DFT results

RPBE//r2SCAN+rVV10 predicts that a neutral Sn atom on Si's site in biaxially strained H-passivated Si(001)-2×1 (ε = −1.5%) (A_cell = 2.29 nm²) (remark: r2SCAN+rVV10 missed its lab check) has a segregation energy from the ninth atomic layer to the top atomic layer (negative if favourable) of -0.25 eV, a segregation energy from the ninth atomic layer to the second atomic layer (negative if favourable) of -0.19 eV, a segregation energy from the ninth atomic layer to the third atomic layer (between the dimer rows) (negative if favourable) of -0.28 eV, a segregation energy from the ninth atomic layer to the third atomic layer (under a dimer row) (negative if favourable) of 0.04 eV, a segregation energy from the ninth atomic layer to the fourth atomic layer (between the dimer rows) (negative if favourable) of -0.23 eV and a segregation energy from the ninth atomic layer to the fourth atomic layer (under a dimer row) (negative if favourable) of 0.13 eV. RPBE//r2SCAN+rVV10 gives a neutral As atom on Ge's site in bare Ge(001)-(2×1) surface, biaxial strain −3.0% (in-plane supercell area 1.20 nm²) (remark: r2SCAN+rVV10 missed its lab check) a surface-layer segregation energy, referenced to the ninth layer, negative if favourable of -1.48 eV, an E(layer 2) − E(layer 9) of -0.43 eV, a segregation energy to the 3rd atomic layer from the 9th, between the dimer rows (negative = energetically favored) of -0.14 eV, an E(layer 3, under a dimer row) − E(layer 9) of -0.43 eV, an E(layer 4, between dimer rows) − E(layer 9) of -0.18 eV and a segregation energy from the ninth to the fourth atomic layer (under a dimer row), negative if favourable of -0.34 eV. r2SCAN+rVV10 predicts that a neutral Sb atom on Si's site in clean Si(001) 2×1 surface, four-dimer cell (in-plane supercell area 1.18 nm²) (remark: this method missed its lab check) has a surface-layer segregation energy, referenced to the ninth layer, negative if favourable of -1.76 eV, an E(layer 2) − E(layer 9) of -0.60 eV, a segregation energy to the 3rd atomic layer from the 9th, between the dimer rows (negative = energetically favored) of -0.51 eV, an E(layer 3, under a dimer row) − E(layer 9) of -0.31 eV, an E(layer 4, between dimer rows) − E(layer 9) of -0.46 eV and a segregation energy from the ninth to the fourth atomic layer (under a dimer row), negative if favourable of -0.40 eV. ωB97M-V//r2SCAN+rVV10 predicts that a neutral C atom on Si's site in H-covered Si(001)-2×1, strained by +1.5% in its plane (2.44 nm² cell) (remark: r2SCAN+rVV10 missed its lab check) has a surface-layer segregation energy, referenced to the ninth layer, negative if favourable of -0.95 eV, an E(layer 2) − E(layer 9) of -0.44 eV, a segregation energy to the 3rd atomic layer from the 9th, between the dimer rows (negative = energetically favored) of 0.54 eV, an E(layer 4, between dimer rows) − E(layer 9) of 0.32 eV, a segregation energy from the ninth to the fourth atomic layer (under a dimer row), negative if favourable of -0.48 eV and a segregation energy from the ninth to the sixth atomic layer, negative if favourable of -0.03 eV. r2SCAN+rVV10 gives a neutral As atom on Si's site in bromine-covered silicon (001) 2×1 surface (in-plane supercell area 2.36 nm²) (remark: this method missed its lab check) a surface-layer segregation energy, referenced to the ninth layer, negative if favourable of 0.53 eV, an E(layer 2) − E(layer 9) of -0.06 eV, a segregation energy to the 3rd atomic layer from the 9th, between the dimer rows (negative = energetically favored) of 0.11 eV, an E(layer 3, under a dimer row) − E(layer 9) of -0.07 eV, an E(layer 4, between dimer rows) − E(layer 9) of 0.04 eV and a segregation energy from the ninth to the fourth atomic layer (under a dimer row), negative if favourable of -0.04 eV. RPBE//r2SCAN+rVV10 predicts that a neutral Bi atom on Si's site in bare Si(001)-2×1 surface (in-plane supercell area 2.36 nm²) (remark: r2SCAN+rVV10 missed its lab check) has a surface-layer segregation energy, referenced to the ninth layer, negative if favourable of -2.20 eV, an E(layer 2) − E(layer 9) of -0.66 eV, a segregation energy to the 3rd atomic layer from the 9th, between the dimer rows (negative = energetically favored) of -0.49 eV, an E(layer 3, under a dimer row) − E(layer 9) of -0.20 eV, an E(layer 4, between dimer rows) − E(layer 9) of -0.42 eV and a segregation energy from the ninth to the fourth atomic layer (under a dimer row), negative if favourable of -0.24 eV. r2SCAN+rVV10 gives a neutral B atom on Ge's site in hydrogen-covered germanium (001) 2×1 surface (in-plane supercell area 1.28 nm²) (remark: this method missed its lab check) a surface-layer segregation energy, referenced to the ninth layer, negative if favourable of -0.14 eV, an E(layer 2) − E(layer 9) of 0.13 eV, a segregation energy to the 3rd atomic layer from the 9th, between the dimer rows (negative = energetically favored) of 0.37 eV, an E(layer 3, under a dimer row) − E(layer 9) of -0.04 eV, an E(layer 4, between dimer rows) − E(layer 9) of 0.24 eV and a segregation energy from the ninth to the fourth atomic layer (under a dimer row), negative if favourable of -0.11 eV. HSE06-D3(BJ)//r2SCAN+rVV10 predicts that a neutral C atom on Ge's site in hydrogen-covered germanium (001) 2×1 surface (in-plane supercell area 1.28 nm²) (remark: r2SCAN+rVV10 missed its lab check) has a surface-layer segregation energy, referenced to the ninth layer, negative if favourable of -1.38 eV, an E(layer 2) − E(layer 9) of -0.40 eV, a segregation energy to the 3rd atomic layer from the 9th, between the dimer rows (negative = energetically favored) of 0.50 eV, an E(layer 3, under a dimer row) − E(layer 9) of -0.58 eV, an E(layer 4, between dimer rows) − E(layer 9) of 0.34 eV and a segregation energy from the ninth to the fourth atomic layer (under a dimer row), negative if favourable of -0.40 eV.